Computed values

We ran DFT (r2SCAN) on CoCu3Al4 in P4/mmm and found that its bulk modulus K is 147 GPa. We ran r2SCAN+U on Ge2MoO6 in C2/c and found that its bulk modulus K is 81 GPa. When RuB4 in Pnnm is calculated with r2SCAN+rVV10, the bulk modulus K is 276 GPa. When IrCuAl2 in Cmme is calculated with DFT (r2SCAN), the bulk modulus K is 192 GPa. When Zr6Ga2C in P2_1/c is calculated with DFT (r2SCAN), the bulk modulus K is 107 GPa. When LaMo2Si2C in P4/mmm is calculated with DFT (r2SCAN), the bulk modulus K is 174 GPa. We ran DFT (r2SCAN) on Sc4Ti3O12 in P-1 and found that its bulk modulus K is 203 GPa. We ran DFT (r2SCAN) on AgAuZn2 in Fm-3m and found that its bulk modulus K is 124 GPa. We ran r2SCAN+U on Mg7PdMo16O32 in I-42m and found that its bulk modulus K is 155 GPa. We ran DFT (r2SCAN) on BaAg4As2 in P4_2/mnm and found that its bulk modulus K is 70 GPa. We ran DFT (r2SCAN) on LiCu2F5 in Cmcm and found that its bulk modulus K is 66 GPa. We ran DFT (r2SCAN) on La4Ga2Sn5 in P2/m and found that its bulk modulus K is 61 GPa. We ran r2SCAN+rVV10 on beta-HfNBr in R-3m and found that its bulk modulus K is 58 GPa. When PdAu in I4_1/amd is calculated with DFT (r2SCAN), the bulk modulus K is 169 GPa. When Rb2S3 in Cmc2_1 is calculated with r2SCAN+rVV10, the bulk modulus K is 19 GPa. We ran DFT (r2SCAN) on LuAu2 in I4/mmm and found that its bulk modulus K is 121 GPa. We ran r2SCAN+U on MnVO4 in Imma and found that its bulk modulus K is 129 GPa. We ran DFT (r2SCAN) on Sc5Te in P4/mmm and found that its bulk modulus K is 63 GPa. When MgNiIn in Fddd is calculated with DFT (r2SCAN), the bulk modulus K is 87 GPa. When ScGe3 in Cmcm is calculated with DFT-LDA, the bulk modulus K is 95 GPa. We ran DFT (r2SCAN) on L21 LaAg2In and found that its bulk modulus K is 72 GPa. When Fe3Co3Si2 in R3m is calculated with DFT (r2SCAN), the bulk modulus K is 241 GPa. We ran r2SCAN+rVV10 on BiIn2Te3 in Immm and found that its bulk modulus K is 44 GPa. When Ga2MoO6 in P4_2/mnm is calculated with DFT (r2SCAN), the bulk modulus K is 220 GPa.